Computed values

missing O atom near the interface of amorphous Y2O3 with amorphous SiO2, interface 1, depth 0.2 Å into a-SiO2, CN(Si) = 2, CN(Y) = 1 by r²SCAN (remark: one site in one model; not converged with the cell's size; the same calculation in HSE06 missed its lab check) => transition level above valence band of amorphous Y2O3 (+2/0) 0.62 eV